DFT results

potassium thorium copper sulfide (K2ThCu2S4) (C2/m), +1% (100) biaxial strain | DFT (r2SCAN) | softest optical mode frequency at q = 0 (negative if unstable): 69.17 cm⁻¹ | mean high-frequency relative permittivity: 5.280 | polarization-averaged long-wavelength refractive index: 2.298
rhombohedral LaGaO3 (R-3c), +1.2% uniaxial strain along [1-100] | DFT (r2SCAN) | softest optical mode frequency at q = 0 (negative if unstable): 27.40 cm⁻¹ | mean high-frequency relative permittivity: 4.653 | polarization-averaged long-wavelength refractive index: 2.157
Mn-Co compound MnCo7 (Fm-3m) | DFT (r2SCAN) | softest optical mode frequency at q = 0 (negative if unstable): 124.3 cm⁻¹
strontium gallium hydride (SrGaH5) (P2_1) | DFT (r2SCAN) | softest optical mode frequency at q = 0 (negative if unstable): 51.22 cm⁻¹ | mean high-frequency relative permittivity: 3.844 | polarization-averaged long-wavelength refractive index: 1.960
Y-Cu-Ag compound Y2CuAg (Amm2) | hybrid DFT (HSE06) | softest optical mode frequency at q = 0 (negative if unstable): 94.43 cm⁻¹
BaBiO2I (I4mm) | DFT (r2SCAN) | softest optical mode frequency at q = 0 (negative if unstable): 52.70 cm⁻¹ | mean high-frequency relative permittivity: 5.096 | polarization-averaged long-wavelength refractive index: 2.257 | signed birefringence (nε − nω): -0.235
Cu5In (P-62m) | DFT (r2SCAN) | softest optical mode frequency at q = 0 (negative if unstable): 103.0 cm⁻¹
ordered In0.2Ga0.8As (R3m) | PET-MAD-S 1.6+D3(BJ) (machine-learned potential) | softest optical mode frequency at q = 0 (negative if unstable): 38.06 cm⁻¹ | isotropic average of the lattice thermal conductivity tensor at 300 K: 19.76 W/(m·K) | lattice thermal conductivity κ⊥ (normal to c) at 300 K: 22.84 W/(m·K) | lattice thermal conductivity κL along c at 300 K: 13.60 W/(m·K) | orientation-averaged phonon thermal conductivity at 300 K for isotopically pure material: 20.02 W/(m·K)
3R-MoS2 (R3m) | DFT-LDA | softest optical mode frequency at q = 0 (negative if unstable): 291.4 cm⁻¹
ordered Mg0.5Zn0.5S0.5Se0.5 (R3m), (10-10) in-plane biaxial strain of +3%, no out-of-plane cell relaxation | DFT (PBEsol) | softest optical mode frequency at q = 0 (negative if unstable): 41.40 cm⁻¹
indium tin oxide (InSnO3) (P-31m) | r2SCAN+D3(BJ) | softest optical mode frequency at q = 0 (negative if unstable): 100.9 cm⁻¹
ordered Hf0.5Ti0.5C (Pmmn) | hybrid DFT (HSE06) | softest optical mode frequency at q = 0 (negative if unstable): 147.8 cm⁻¹